| Formula | Space group | Functional | Bulk modulus [GPa] |
|---|---|---|---|
| Zr4NiP | P4/mcc, tetragonal | r2SCAN | 131 |